HSE run on Si2N2O (Cmc21), Al on Si's site next to O on N's site (remark: the host may rearrange around Al_Si–O_N(-2)) finished: binding energy E_b (energy cost of separating the pair) for (Al_Si–O_N) (q = -2) formed from Al_Si (q = -1) + O_N (q = -1) = -0.32 eV
r²SCAN run on Ga4 Sc1 V2(101) surface (I4/mmm), top layer 2 Ga, then V finished: electron work function = 4.6 eV